First-principles data

Calculations on the (001) surface of Ni8Sn2Sb in Immm (16.4 Å film) with rev-vdW-DF2 yield a vacuum work function of 4.75 eV. Calculations on the (101) surface plane of Y2SiS in I41/amd, tetragonal (10.1 Å thick layer) with r2SCAN yield a vacuum work function of 4.05 eV. With r2SCAN, we obtain for the (001) surface plane of ScZrGe in P4/nmm, tetragonal (22.5 Å thick layer) a vacuum work function of 3.10 eV. With PBEsol, we obtain for the (001) surface of PtNiSi in P4/nmm (12.0 Å film) a vacuum work function of 4.87 eV. With r2SCAN+rVV10, we obtain for the (010) surface plane of TaNb2Mo3 in Cmmm, orthorhombic (4.6 Å thick layer) a vacuum work function of 4.69 eV. Calculations on the (001) surface plane of Al5Se8 in F-43m, cubic (10.4 Å thick layer) with PBEsol+D3 (remark: doubtful: the result may owe much to the strain of another method's geometry) yield a vacuum work function of 5.66 eV. Calculations on a (110) slab of NbCu2 (~10 Å slab cut parallel to {100} of the cubic parent structure, with Ag occupying the outermost Cu sites) with mBEEF yield a vacuum work function of 4.61 eV. Calculations on the (110) surface plane of Fe3Ge in Fm-3m, cubic (4.0 Å thick layer) with HSE06 yield a vacuum work function of 4.35 eV. With r2SCAN, we obtain for the (100) surface of MnCoGa in I4mm (5.9 Å film) a vacuum work function of 3.78 eV. With PBEsol, we obtain for the (001) surface of PtBiS in P213 (9.4 Å film) a vacuum work function of 4.46 eV. With r2SCAN, we obtain for the (110) surface plane of Ti4IrAu in P4/mmm, tetragonal (4.3 Å thick layer) a vacuum work function of 4.15 eV. Calculations on the (001) surface plane of W2Mo in I4/mmm, tetragonal (9.4 Å thick layer) with HSE06 yield a vacuum work function of 4.04 eV. With PBEsol, we obtain for a (10-10) slab of ScZr2Zn6 (approximately 13 Å in thickness, {11-20}-oriented with respect to the parent hexagonal axes) a vacuum work function of 4.44 eV. With PBEsol, we obtain for a (010) slab of La3Bi7 (around 13 angstroms thick, outermost bismuth swapped out for antimony) a vacuum work function of 3.47 eV. Calculations on the (110) surface of CaAuZn3 in Cmcm (5.1 Å film) with HSE06 (remark: doubtful) yield a vacuum work function of 3.64 eV. Calculations on the (11-20) surface of Mg4PtPdGe2 in P-6m2 (10.9 Å film) with HSE06 yield a vacuum work function of 4.20 eV.